How well do first-principles methods describe CePt3Si (P4mm)?

Band gap. Calculations give 0.00 eV with r2SCAN meta-GGA and 0.00 eV with HSE06 hybrid DFT. In the lab it is 0 eV (tetragonal P4mm, a metal, no gap).